Calculated properties

Q: What does r²SCAN give for an O atom (neighbours Zn at 1.85 Å (which has 3 O), In at 2.08 Å (6 O), In at 2.12 Å (5 O); 2.79 Å from the defect) at interstitial H (charge 0; as H on metal; nearest metals Zn at 1.7 Å, Ga at 2.0 Å, Zn at 3.3 Å, Zn at 3.7 Å and In at 3.7 Å) in a-InGaZnO4 at a low density of 4.75 g/cm³ (remark: a learned potential made the glass; the structure isn't a minimum in HSE06; this form is never the stable one in HSE06)?
A: The isotropic ¹⁷O hyperfine coupling is -22.9 MHz, the principal ¹⁷O hyperfine value (smallest in size) is -3.2 MHz, the principal ¹⁷O hyperfine value (middle in size) is -3.8 MHz and the principal ¹⁷O hyperfine value (largest in size) is -61.7 MHz.

Q: What does r2SCAN + T-matrix give for O at an interstitial site in zinc-blende gallium phosphide (neutral) (remark: not checked against measurements; rough, as an atom is too loosely held to be harmonic)?
A: The resonant phonon-scattering frequency is 1.1 THz.

Task: estimate the HSE06 on r2SCAN geometries result for a Ga atom (bonded to 4 O; 3.96 Å from the defect) at interstitial H (charge +1; as a hydroxyl; nearest metals In at 2.5 Å, In at 2.7 Å, In at 2.7 Å, In at 2.9 Å and In at 3.0 Å) in amorphous indium gallium oxide with an atomic In:Ga ratio of 3:1 (remark: such values missed their lab check; a learned potential made the glass; includes a lasting rearrangement of the glass).
Answer: quadrupole coupling C_Q of ⁷¹Ga 32.2 MHz

Task: estimate the r2SCAN+rVV10 result for 2L HfSe2 with antiparallel AbC-AcB stacking order (at -4% biaxial strain, sites lettered from the bottom, anions in capitals) (remark: not checked against measurements).
Answer: valence band maximum relative to the vacuum above (at Γ) -5.340 eV, share of the valence band maximum on layer 1 from the bottom 85 %, share of the valence band maximum on layer 2 from the bottom 15 %, conduction band minimum relative to the vacuum above (at M) -5.104 eV, share of the conduction band minimum on layer 1 from the bottom 2 % and share of the conduction band minimum on layer 2 from the bottom 98 %

Q: What does r2SCAN+rVV10 give for a surface Cl atom (bonded to Si; level with the surface's top heavy atom; one of 4 alike) of chlorine-terminated (101) surface of α-cristobalite SiO2 with 4.9 Cl atoms/nm²?
A: The bond length Cl-Si is 2.02 Å.

Task: estimate the HSE06 result for Pd at an interstitial site in alpha-silicon nitride (with the pure elements as reservoirs) (remark: a lower state may be missing; a hybrid suits this metal reservoir poorly; not checked against measurements).
Answer: formation energy with Fermi level at valence band top (charge -4) 24.74 eV

Q: What does PBEsol give for the band of the bend of SiH bonded to four Si (2 modes per cell) at the reacting site after the step PH3(g) → PH2* + H* (at an adatom and the nearest rest atom (bare Si and bare Si)) on clean Si(111)-2×2 with adatoms (1.5 nm² cell) (remark: not checked against measurements; the product may have lower forms)?
A: The infrared intensity (per cell, field normal to the surface) is 0.0 km/mol.

Task: estimate the PBEsol on r2SCAN geometries result for an Ca atom inserted into amorphous Si3N4 (charge 0, mean over cells) (remark: not checked against measurements; a learned potential made the glass; the guest binds to a flaw of the glass in some cells; a lower path may be missing).
Answer: barrier to migrate 10 Å from its lowest site 4.72 eV

Q: What does r2SCAN+rVV10 give for a shorted metal-ferroelectric-metal structure of Pca2_1 Hf0.5Zr0.5O2(001) with Mo(110) as top and bottom electrodes (8 cation planes thick, ordered alloy, bcc Mo strained to fit the film, abrupt single-domain model, polarization counted from cubic fluorite, polarized from bottom to top, with one O vacancy in the outermost layer at the bottom interface, one per 79 Å², neutral cell, planes counted from the interface that the polarization points away from) (remark: not checked against measurements)?
A: The mean cation Bader charge in cation plane 1 is 2.39 e, the mean cation Bader charge in cation plane 2 is 2.67 e, the mean cation Bader charge in cation plane 3 is 2.67 e, the mean cation Bader charge in cation plane 4 is 2.67 e, the mean cation Bader charge in cation plane 5 is 2.67 e and the mean cation Bader charge in cation plane 6 is 2.67 e.

Q: What does PBEsol give for Ir6 cluster on Ag(111) (unreacted with the surface) (remark: the same calculation in r2SCAN+rVV10 missed its lab check)?
A: The energy of the heaped or upright form less the flat-lying form is 0.54 eV.

Task: estimate the r2SCAN+rVV10 result for Ca/Ge co-substituted wurtzite AlN with cation-site fractions of 8.33% Ca and 8.33% Ge (stress-free, one quasi-random Al40Ca4Ge4N48 cell, lowest unconstrained path found for polarization reversal in 48 formula units) (remark: not checked against measurements).
Answer: switching barrier 79.3 meV per formula unit

Q: What does r²SCAN give for the Ta-decorated (11-23)[1-100] symmetric tilt grain boundary in hcp Ru (substituting for Ru, 1.21 solute atoms per nm²)?
A: The shortest Ta-Ru distance is 2.69 Å, the Bader charge of the Ta solute is 1.41 e and the expansion normal to the boundary, relative to the clean one is 0.03 Å.

Task: estimate the B3LYP-D4/C-PCM with no outer waters result for aqueous [Ru(HO2)(OH)3(H2O)2] (octahedral, triplet, ligand bound by 1 O, protonated at O; ligand, in any protonation state: peroxide).
Answer: O-H bond length of the most positive H 0.973 Å, zero-point energy 281.4 kJ/mol and coordination number of Ru 6

Q: What does ωB97M-V//PBE0-D3(BJ) give for the gas-phase reaction CrO2Br2 → CrO2Br + Br (remark: unsure, as CCSD(T) disagrees)?
A: The bond dissociation enthalpy at 298 K is 200.3 kJ/mol, the Gibbs energy of reaction at 298 K and 1 bar is 156 kJ/mol, the Gibbs energy of reaction at 500 K and 1 bar is 127 kJ/mol and the Gibbs energy of reaction at 700 K and 1 bar is 98 kJ/mol.

Task: estimate the transition-state theory on CCSD(T)//PBE0-D3(BJ) result for the gas-phase reaction ZrCp(NMe2)3 + H2O → Zr(NMe2)3(OH) + CpH (remark: not checked against measurements; the barrier from the reactants' complex may be much higher).
Answer: log10 of the rate per molecule in s⁻¹ under 100 Pa of the co-reactant (200 °C) -7.1, log10 of the rate per molecule in s⁻¹ under 100 Pa of the co-reactant (300 °C) -5.4 and log10 of the rate per molecule in s⁻¹ under 100 Pa of the co-reactant (400 °C) -4.3

Q: What does scalar-relativistic ωB97M-V give for an isolated Si⁰–Cu⁰ atom pair (lowest electronic state found, relative to the separate atoms) (remark: not checked against measurements)?
A: The interaction energy (0.5 Å apart) is 790.2 eV, the interaction energy (0.6 Å apart) is 458.7 eV, the interaction energy (0.7 Å apart) is 269.5 eV, the interaction energy (0.8 Å apart) is 154.3 eV, the interaction energy (0.9 Å apart) is 90.25 eV and the interaction energy (1 Å apart) is 54.45 eV.